{"formula": "MgRb2CsBr5(100)", "sg": "Immm", "case": "10.5 Å thin film", "xc": "HISS", "theoretical energy band gap [eV]": 5.0}
{"formula": "AlB2-type TiB2", "sg": "P6/mmm", "case": "Ga substituting for Ti, 1 in 8", "xc": "r²SCAN", "N(E) within ~0.4 eV of EF [states/eV per atom]": 0.137}
{"formula": "InPd2Sr(10-10)", "sg": "P6_3/mmc", "case": "7.9 Å thin film", "xc": "PBEsol", "WF [eV]": 3.4}
{"formula": "MgSc2MnO6", "sg": "R-3", "case": "Na substituting for Mg, 1 in 4", "xc": "LDA", "net magnetic moment of the simulation cell (spin only) [Bohr magnetons]": 11, "maximum atom-resolved spin moment [Bohr magnetons]": 2.809}
{"formula": "Cr4Nb4CN3", "sg": "Amm2", "case": "S at the N position (site 2 of 2), substitution level 1/6", "xc": "HSE06", "substitution energy E_sub [eV]": 3.1}
{"formula": "BaSc2S3", "sg": "P-3m1", "case": "(11-20) surface, 3.8 Å film", "xc": "r²SCAN+SOC", "WF [eV]": 2.1}
{"formula": "Al3Pt2Ru2Ti(110)", "sg": "P4mm", "case": "10.9 Å thin film", "xc": "r²SCAN", "surface energy per unit area [J/m²]": 1.8}
{"formula": "TiZr2Se3Te3", "sg": "Cm", "xc": "rev-vdW-DF2", "ΔHf [eV/atom]": -1.1}
{"formula": "In5Rh", "sg": "Pmma", "case": "Pb at the In position (site 2 of 4), substitution level 1/20", "xc": "r²SCAN+SOC", "remark": "doubtful: it includes the strain energy of another functional's geometry", "substitution energy E_sub [eV]": 0.2}
{"formula": "AlW2V3(101)", "sg": "P4/mmm", "case": "11.7 Å thin film", "xc": "PBEsol", "surface energy per unit area [J/m²]": 3.2}
{"formula": "Ti2Pd5", "sg": "C2/c", "xc": "MEAM (force field)", "modulus of rigidity (Hill average) [GPa]": 56.06, "E_VRH [GPa]": 152.0, "Poisson's ratio (Hill)": 0.356, "polycrystalline longitudinal sound velocity [km s⁻¹]": 5.025, "transverse elastic wave velocity in the polycrystal [km s⁻¹]": 2.378, "θD^el [K]": 322.8}
{"formula": "Ti2CuH2", "sg": "I4/mmm", "xc": "r²SCAN", "N(E) within ~0.2 eV of EF [states/eV per atom]": 0.605}
{"formula": "AuBe5-type Pt5U", "xc": "MACE-MPA-0 (machine-learned potential)", "average volume per atom [Å³ per atom]": 18}
{"formula": "Al4PtRu3(11-20)", "sg": "R-3m", "case": "4.2 Å thin film", "xc": "HSE06", "theoretical energy band gap [eV]": 0.0}
{"formula": "SnPbSe2(11-20)", "sg": "R-3m", "case": "8.5 Å thin film", "xc": "optB88-vdW", "electron affinity [eV]": 3.8}
{"formula": "InRh2Y3(110)", "sg": "P4/mmm", "case": "9.5 Å thin film", "xc": "vdW-DF2", "WF [eV]": 3.8}